Simulation summary

The fluorine-titanium pair (FO–TiHf) in hafnium zirconium oxide HfZrO4 (Pc, No. 7) (polar orthorhombic phase, Hf and Zr in alternate (001) planes, charge -1, spin 1, on the O site with 2 Hf and 1 Zr at a mean 2.11 Å, about C1 symmetry) was studied in HSE06 hybrid DFT, where its total spin-up minus spin-down population of the F atoms equals 0.03 electrons, its total spin-up minus spin-down population of the Hf atoms equals 0.02 electrons, its total spin-up minus spin-down population of the O atoms equals 0.22 electrons, its total spin-up minus spin-down population of the Ti atoms equals 1.65 electrons and its total spin-up minus spin-down population of the Zr atoms equals 0.07 electrons. a shorted capacitor of tetragonal (P4mm) PbTiO3 (001) on SrO-ended SrRuO3(001) and under Pd(001) (17 cation planes thick, ending in TiO2, cubic perovskite SrRuO3 and fcc Pd strained to fit the film, abrupt single-domain model, polarized toward the top interface, at the interface that the polarization points away from) was studied in r2SCAN+rVV10 (remark: not checked against measurements), where its density of atomic contacts across the interface between film-side Ti and electrode-side Sr equals 26.6 per nm², its length of the shortest contact between titanium in the film and strontium in the electrode equals 3.36 Å, its interatomic distance averaged over Ti(film)···Sr(electrode) contacts equals 3.36 Å, its density of atomic contacts across the interface between film-side Pb and electrode-side Sr equals 6.6 per nm², its length of the shortest contact between lead in the film and strontium in the electrode equals 3.97 Å and its interatomic distance averaged over Pb(film)···Sr(electrode) contacts equals 3.97 Å.